First-principles data

[PBE+rVV10L] tetragonal ordered In0.5Al0.5N (I-42d), (110) face, d_slab = 6.6 Å (remark: doubtful: it includes the strain energy of another functional's geometry): surface energy = 2.0 J/m2